crystal & space group & system & theory & remark & result \\
\hline
monoclinic Rb$_{2}$HOCl & P2$_{1}$/m & - & r2SCAN & - & calculated band gap 4.20 eV \\
(11-20)-oriented rhombohedral NbV$_{2}$C$_{2}$ surface & R-3m & 6.0 Å film & HSE06 & - & density of states N(E) averaged over approximately E$_{F}$ ± 0.2 eV 0.542 states/eV per atom \\
tetragonal Ni$_{6}$SbTe$_{2}$ & I4mm & Br on the Te site (Br$_{Te}$) (8-fold site), 1 in 8 & PET-MAD-S 1.6 (machine-learned potential) & - & ΔE$_{sub}$ 1.19 eV \\
(1 1 0)-oriented tetragonal Ti$_{3}$TaCoAl$_{5}$ surface & P4mm & 4.0 Å film & r2SCAN & - & magnetization M 0.36 μB per atom \\
hexagonal GaAl$_{2}$C & P6$_{3}$/mmc & - & MACE-MPA-0 (machine-learned potential) & without LO-TO splitting & highest optical phonon frequency at Γ 492 cm^-1 \\
tetragonal HfNbCN & P4mm & P on the N site (P$_{N}$) (site 1 of 4), 12.5% P & PBEsol & - & density of states N(E) averaged over approximately E$_{F}$ ± 0.4 eV 0.343 states/eV per atom \\
(1 1 0)-oriented tetragonal WPd$_{8}$ surface & I4/mmm & 11.6 Å film & EAM (force field) & - & surface energy per unit area 1.36 J/m^2 \\
cubic BaSrPdAg & F-43m & neutral Ag monovacancy (V$_{Ag}$), 32-atom cell, from the pure elements & HSE06 & doubtful: it includes the strain energy of another functional's geometry & defect formation enthalpy ΔH$_{f}$ 0.31 eV \\
monoclinic MoReS$_{3}$Se & Cm & freestanding sheet, 1 layer & HSE06+D3(BJ) & doubtful & work function 4.26 eV \\
tetragonal Pd$_{5}$Ag$_{4}$ & I4/mmm & - & r2SCAN & - & density of states N(E) averaged over approximately E$_{F}$ ± 0.2 eV 0.479 states/eV per atom \\
(11-20)-oriented trigonal Ge$_{3}$SeTe$_{2}$ surface & P3m1 & 4.1 Å film & PBEsol & - & VBM depth below vacuum 4.52 eV \\
tetragonal Ba$_{3}$SiO$_{5}$ & I4/mcm & Mo on the Si site (Mo$_{Si}$), 1 in 4 & PBEsol & - & net μ$_{spin}$ per cell 2 Bohr magnetons \\
(1 1 0)-oriented orthorhombic Ba$_{3}$Au surface & Cmcm & 12.6 Å film & PBEsol & - & density of states N(E) averaged over approximately E$_{F}$ ± 0.2 eV 1.292 states/eV per atom \\
Zr4GaSi & I422 & neutral Zr interstitial, 24-atom cell & r2SCAN & - & density of states N(E) averaged over approximately E$_{F}$ ± 0.4 eV 0.636 states/eV per atom \\
Zr5MoRh4 & P4/mmm & (101) surface, 12.9 Å film & PET-OMAD-S (machine-learned potential) & - & surface energy per unit area 2.28 J/m^2 \\
(10-10)-oriented hexagonal MgIn$_{2}$ surface & P-62m & 9.7 Å film & LDA & doubtful: it includes the strain energy of another functional's geometry & surface energy per unit area 0.69 J/m^2 \\